First-principles data

Formula, Space group, System, Method, Remark, Highest Γ-point phonon frequency [cm^-1]
At₃BrN₄Sn₄, "Fmm2, orthorhombic", -, r2SCAN+D3(BJ), without LO-TO splitting, 739
Mg2Zn2SSe3, P3m1, +2% uniaxial strain along [11-20], GGA-PBEsol, without LO-TO splitting, 364
ordered CdSn₀.₅Ge₀.₅P₂, "I-4, tetragonal", "+3.6% biaxial strain parallel to (100), zero out-of-plane strain", HSE, without LO-TO splitting, 339
Bi₂CeLi₃, "P-3m1, trigonal", "+1.5% biaxial strain parallel to (10-10), zero out-of-plane strain", PET-OMat-S (machine-learned potential), without LO-TO splitting, 339